| compound | space group | case | method | remark | net magnetic moment μ [μ_B/atom] |
|---|---|---|---|---|---|
| L12 Fe3Ga | - | -2.25% uniaxial strain along [111], other dimensions held | LDA (VWN) | - | 1.65 |
| Y2PdMn3Ga4 intermetallic | P-4m2 | - | HSE12s | - | 1.29 |
| FeCu7 intermetallic | Fm-3m | - | vdW-DF2 | not the ground state | 0.31 |
| Hf2MoCoIr2Si3 | Amm2 | - | DFT (PBEsol) | - | 0.03 |
| LaIrSbO6 | P312 | -4.5% biaxial strain in the (0001) plane | HSE12s | - | 0.11 |
| PuIn2 intermetallic | Cmmm | - | r2SCAN meta-GGA | not the ground state; doubtful: it relaxed to a cell whose proportions differ from the given one's by over 8% | 0.00 |
| Ag2MnGeS4 | I-4 | spins parallel | HSE06 hybrid DFT | - | 0.62 |
| Co6Sn5Al intermetallic | Cmmm | spins ferromagnetic | DFT-LDA | - | 0.24 |
| Co4FePtNi12 | P-1 | -2% uniaxial strain along [100] | HSE12 | - | 1.21 |
| ZrV2Se4Te2 | P3m1 | spins alternating (10-10) planes | mBEEF | - | 0.00 |
| strontium lutetium iron oxide (Sr2LuFeO6) | Fm-3m | -1% biaxial strain in the (001) plane | DFT (PBEsol) | not the ground state | 0.30 |
| manganese monotelluride | P63/mmc | - | HSE06 hybrid DFT | not the ground state | 2.31 |
| Fe5SnAl4 intermetallic | P4/mmm | on the lattice of Fe5GaAl4 | DFT-LDA | - | 0.20 |
| TiAu2 intermetallic | I4/mmm | +2.4% shear strain between [100] and [001] | DFT (PBEsol) | - | 0.09 |
| thallium manganese oxide (Tl14Mn2O9) | P3 | - | r2SCAN meta-GGA | - | 0.00 |
| TmAuGe | P63mc | - | PBEsol+SOC | - | 0.43 |
| Cr2FePt9 | P4/mmm | - | BLYP | - | 0.84 |
| UCoAl intermetallic | P-62m | +1.5% biaxial strain in the (0001) plane | DFT (PBEsol) | doubtful | 0.34 |
| cobalt chromium rhodium selenide (CoCrRhSe4) | Cm | spins up-up-down | LDA (VWN) | - | 0.11 |
| NbWCo10 intermetallic | P312 | at 1.5 GPa | r2SCAN meta-GGA | - | 1.15 |
| ordered RbMo0.5W0.5Cl6 | R-3m | +1.5% biaxial strain in the (0001) plane | DFT (PBEsol) | - | 0.12 |
| Pt2NiZn intermetallic | Pmmm | spins alternating (010) planes | r2SCAN meta-GGA | - | 0.00 |
| CoCuAuNi2 intermetallic | P4mm | -1.6% biaxial strain in the (001) plane | r2SCAN meta-GGA | - | 0.60 |
| vanadium tin sulfide (VSn3S8) | P3m1 | - | vdW-DF-cx | - | 0.09 |